With r2SCAN+rVV10, we obtain for one S atom on free-standing monolayer 1H-MoS2 with O in place of one S of the upper face (at the penetration transition state) (remark: bonds of the sheet break open; the guest pulls one of the sheet's atoms from its place; changing places with one of the sheet's atoms may be far easier) a perpendicular height above the median plane of the sheet of -0.06 Å, a Bader net charge Q_S of -0.47 e, a local magnetic moment of S (PAW sphere) of 0.00 Bohr magnetons, a shortest distance from the guest S to the sheet's S of 2.13 Å, a closest S···Mo contact distance between guest and sheet of 2.23 Å and a maximum atomic displacement Δr_max within the membrane of 0.87 Å.
With r2SCAN+rVV10, we obtain for Hf adatom on freestanding h-BN (monolayer) with a Stone-Wales bond-rotation defect (at its energetically most favourable site) (remark: the atom heals the defect) a z (mid-plane of the sheet = 0) of 2.11 Å, a Bader effective charge of Hf, positive for electron loss of 0.41 e, a Hirshfeld magnetic moment of Hf of 1.26 Bohr magnetons, a spin moment of the whole cell (N↑ − N↓) of 2 Bohr magnetons, a shortest Hf-N distance of 2.54 Å and a shortest Hf-B distance of 2.56 Å.
With r2SCAN+rVV10, we obtain for Nb adatom on a free-standing 1T-TiS2 monolayer containing a single top-layer S vacancy (transition state for permeation through the layer) a z (mid-plane of the sheet = 0) of -1.32 Å, a Bader effective charge of Nb, positive for electron loss of 1.25 e, a Hirshfeld magnetic moment of Nb of 0.08 Bohr magnetons, a spin moment of the whole cell (N↑ − N↓) of 3 Bohr magnetons, a shortest Nb-S distance of 2.25 Å and a shortest Nb-Ti distance of 2.66 Å.
With r2SCAN+rVV10, we obtain for one cesium atom on an unsupported 1H-phase MoTe2 monolayer with one tellurium vacancy on the upper side (adsorption minimum, atom coming from beneath the sheet) (remark: this method missed its lab check) a z (mid-plane of the sheet = 0) of -3.59 Å.
With rev-vdW-DF2, we obtain for V adatom on free-standing O-doped 1H-TaS2 monolayer (one upper-face S replaced by O) (adsorption minimum, atom coming from beneath the sheet) (remark: the same calculation in r2SCAN+rVV10 missed its lab check) a z (mid-plane of the sheet = 0) of -2.08 Å.
Calculations on Zr adatom on a free-standing InSe monolayer containing a single top-layer Se vacancy (at its energetically most favourable site) with r2SCAN+rVV10 yield a z (mid-plane of the sheet = 0) of 0.00 Å, a Bader effective charge of Zr, positive for electron loss of 1.25 e, a Hirshfeld magnetic moment of Zr of 0.00 Bohr magnetons, a spin moment of the whole cell (N↑ − N↓) of 0.0 Bohr magnetons, a shortest Zr-In distance of 2.83 Å and a shortest Zr-Se distance of 2.86 Å.
Calculations on one Pb atom on free-standing monolayer 1H-MoS2 with O in place of one S of the upper face (where it lands from below) with r2SCAN+rVV10 (remark: this method missed its lab check) yield a z (mid-plane of the sheet = 0) of -4.26 Å.
With r2SCAN+rVV10, we obtain for one V atom on free-standing monolayer 1T-PtS2 with one S vacancy in the upper face (where it lands from below) (remark: this method missed its lab check) a z (mid-plane of the sheet = 0) of -2.40 Å.